crystal; system; theory; remark; result
α-quartz SiO2(0001) with 9.7 geminal silanols per nm²; etch step (*O)2SiF(OH) + HF(g) + NH3(g) → (*O)2SiF2 + H2O(g) + NH3(g) (HF replacing OH, with NH3 as the proton's relay), 1.44 nm² cell; transition-state theory on HSE06-D3(BJ)//r2SCAN+rVV10; "r2SCAN+rVV10 missed its lab check on barriers; a higher saddle may lie on the way; a lower adsorbed state, with the proton already passed, may exist; a proton is already shared or passed in the adsorbed state; the products lie above the transition state; the saddle covers only a later part of the step; the saddle may be that of another motion"; "log₁₀ of the surface reaction rate constant k (s⁻¹) from the adsorbed state at 25 °C 2.6; log₁₀ of the surface reaction rate constant k (s⁻¹) from the adsorbed state at 250 °C 7.6; log₁₀ of the surface reaction rate constant k (s⁻¹) from the adsorbed state at 600 °C 10.3"
otherwise H-covered Si(001)-2×1, strained by −3.0% in its plane; reaction Cl* + H* → HCl(g) (recombinative desorption) with one atom from each of two neighbouring top atoms that aren't dimerised (SiH-Cl and SiH-H), 2.22 nm² cell; transition-state theory on rev-vdW-DF2//r2SCAN+rVV10; "r2SCAN+rVV10 missed its lab check on barriers; a lower path may exist"; "log₁₀ of the first-order rate constant for barrier crossing at 400 °C, in s⁻¹ -0.8; log₁₀ of the first-order rate constant for barrier crossing at 600 °C, in s⁻¹ 2.4; log₁₀ of the first-order rate constant for barrier crossing at 800 °C, in s⁻¹ 4.4; log₁₀ of the first-order rate constant for barrier crossing at 1000 °C, in s⁻¹ 5.8"
H-terminated Si₀.₅Ge₀.₅(100)-(2×1) with one H per dimer atom; reaction Si-H* + BCl3 → Si-BCl2* + HCl (ligand exchange on a hydrogen-ended surface), 1.22 nm² supercell; transition-state theory on ωB97M-V//r2SCAN+rVV10 with a CCSD(T) cluster correction; "not checked against measurements; one random arrangement of the alloy"; "log10 k (s⁻¹) for barrier crossing from the adsorbed state, 300 °C -2.3; log10 k (s⁻¹) for barrier crossing from the adsorbed state, 400 °C -0.1"